triclinic CrIn$_2$O$_3$ (space group P1) was studied in r2SCAN+U, where its ΔH$_f$ equals -1.7 eV per atom.